DFT results

Q: What does GGA-PBEsol give for NaYAs₂O₇ in C2, No. 5 (-2% [100] uniaxial strain)?
A: The frequency of the lowest Γ-point optical mode (negative values denote imaginary frequencies) is 38.25 cm-1, the average high-frequency dielectric constant is 3.137 and the direction-averaged n(0) is 1.771.

Q: What does PBEsol+DMFT give for RhPSe in P213?
A: The maximum long-time d-shell magnetic moment in the paramagnetic phase is 0.060 Bohr magnetons and the largest instantaneous d-shell magnetic moment is 1.178 Bohr magnetons.

Q: What does DFT-LDA give for Mo₃N₂ in R3̄c, No. 167 (remark: doubtful: it includes the strain energy of another functional's geometry)?
A: The heat of formation is -0.62 eV/atom.

Task: estimate the B1WC result for BaAu₂SnS₂Se₂ in C2, No. 5.
Answer: average volume per atom 26.8 Å^3/atom

Task: estimate the MVS result for half-Heusler GdPdSb (remark: doubtful: the gap is so narrow that the bands may be crossed or inverted).
Answer: theoretical Eg 0.14 eV

Task: estimate the GGA-PBEsol result for Na₂Pd₃O₄ in Immm, No. 71 (uniaxial [001] strain of +2%, laterally clamped) (remark: without LO-TO splitting).
Answer: ω_max(Γ) 562 cm-1

Task: estimate the r2SCAN-L result for Mg₂ZrCu in I4/mmm, No. 139.
Answer: average volume per atom 19.0 Å^3/atom

Q: What does r²SCAN give for Ti6PdPt in Pm-3 (+0.75% biaxial strain in the (110) plane)?
A: The average volume per atom is 16.0 Å^3/atom.

Q: What does HSE give for NbSnSe₂ in P6̄m2, No. 187?
A: The DOS within ~0.4 eV of EF is 0.360 states/eV per atom and the highest Gamma-point phonon wavenumber of the calculated cell is 336.2 cm-1.

Task: estimate the SevenNet-l3i5 (machine-learned potential) result for Li2YRhO4 in P2/m (remark: without LO-TO splitting).
Answer: ω_max(Γ) 515 cm-1

Q: What does SevenNet-l3i5 (machine-learned potential) give for Sc₂SbBi in P6₃/mmc, No. 194 (+1.5% equibiaxial strain in (0001))?
A: The average volume per atom is 26.8 Å^3/atom.

Q: What does MS2 give for Al₂BP₂As in I4̄m2, No. 119?
A: The theoretical Eg is 1.21 eV.

Task: estimate the MS1 result for SrZrF₆ (strontium hexafluorozirconate) in Cmme, No. 67.
Answer: average volume per atom 14.1 Å^3/atom

Q: What does DFT-LDA give for ordered SnPbS₀.₅Se₁.₅ in R3m, No. 160?
A: The theoretical Eg is 0.24 eV.

Task: estimate the r²SCAN result for MgPt4PdSb in P4/mmm.
Answer: theoretical Eg 0.00 eV

Q: What does r2SCAN+D3(BJ)-ATM give for CuAl₃As₂Te₂ in P4̄m2, No. 115 (remark: without LO-TO splitting)?
A: The ω_max(Γ) is 382 cm-1.